{"compound": "4H-silicon carbide", "system": "molybdenum replacing silicon (MoSi)", "method": "r2SCAN, against HSE06's band edges", "EC − ED [eV]": 1.77, "min(ET − EV, EC − ET) for the deepest defect level [eV]": 1.37}